DFT results

## N2H4 adsorbed on Si(100)-(2×1), with one F on each dimer atom, coverage 0.85 per nm², intact
HSE06-D3//r2SCAN+rVV10 results
remark: not checked against measurements
adsorbate binding energy E_b (more negative = stronger binding): -0.73 eV

## Hf(OMe)4 adsorbed on amorphous SiO2 with 4.1 F per nm², coverage 0.69 per nm², intact
RPBE-D3//r2SCAN+rVV10 results
remark: not checked against measurements; one small patch, and a learned potential made the glass; counts from the monomer, though the vapour can be largely dimers; the surface is metastable, as it has a lower form; at best metastable, as a reacted form is lower in r2SCAN+rVV10
adsorbate binding energy E_b (more negative = stronger binding): -0.76 eV

## EtSH adsorbed on chlorinated monoclinic HfO2(-111), with 2.3 terminal Cl and 6.9 bridging Cl per nm², coverage 0.76 per nm², intact
HSE06-D3//r2SCAN+rVV10 results
remark: not checked against measurements
adsorbate binding energy E_b (more negative = stronger binding): -0.52 eV

## SiH₄ adsorbed on α-Al₂O₃(0001) fluorinated to 5.1 terminal (μ1) F and 5.1 bridging F per nm², coverage 0.73 per nm², intact
ωB97M-V//r2SCAN+rVV10 results
remark: not checked against measurements
adsorbate binding energy E_b (more negative = stronger binding): -0.35 eV